Simulation summary

r²SCAN+rVV10 gives a neutral Cu vacancy in CuCd2AlTe4 [I-42m] a vacancy-induced change in total magnetic moment of 0.00 μ_B. r2SCAN meta-GGA predicts that Ti₅FeSb₂ (titanium iron antimonide) [I4/mcm] has a G-modulus of 60 GPa and a Young's modulus of 155 GPa. r²SCAN+rVV10, with faces that a learned potential relaxed and DFT didn't gives In4SbTe3 [I4/mmm] a nanoparticle formation energy ΔE_f at a size of 5 nm, using slab models relaxed only with a machine-learned interatomic potential of -0.232 eV per atom. HSEsol gives Mg₈Cd₁₆OSe₁₅S₈ [P1] a calculated SOC-corrected band gap of 2.07 eV, a calculated density of 4.72 g/cc and an E_hull (compound itself excluded from the hull) of 86 meV per atom. r2SCAN meta-GGA gives Mg₃PuN₄ (magnesium plutonium nitride) [P2/c] a largest atomic magnetic moment of 2.23 μ_B, a J_s of 0.00 T and an energy of the lowest non-ferromagnetic order relative to the ferromagnetic state of -4 meV per magnetic atom. r²SCAN+rVV10 predicts that intermetallic CsAu₂Bi₂(1 1 2) surface [I4/mmm] has a surface energy σ of 0.3 J/m². r2SCAN meta-GGA gives Sm8ZrPd7Sb16 [I-4m2] (remark: 4f moments left out) a net magnetic moment μ of 0.0 μB/atom. r2SCAN meta-GGA predicts that 2-manganese tetraphosphide has a G-modulus of 125 GPa and a Young's modulus of 291 GPa. r²SCAN+rVV10 gives silicon ditelluride [Fdd2] a G-modulus of 11 GPa and a Young's modulus of 28 GPa. r²SCAN+rVV10 gives CdZnSn₂As₄ (cadmium zinc tin arsenide) [I-4] a bulk modulus of 61 GPa. r2SCAN meta-GGA predicts that intermetallic La₂AgIn₃ [P3m1] has a G-modulus of 35 GPa and a Young's modulus of 88 GPa. r²SCAN+U predicts that Ni16GaSn15O48 [R3] has a formation enthalpy of -1.6 eV per atom.